Simulation summary

## Li2MgZrO4 (I-4m2), -0.8% uniaxial strain along [001]
r2SCAN results
length of lattice vector a: 4.214 Å
unit cell dimension c: 8.883 Å
density: 4.071 g/cc
mean distance to the closest neighbouring atom: 2.093 Å
shortest Li nearest-neighbour distance: 2.110 Å
maximum first-shell bond length around lithium: 2.336 Å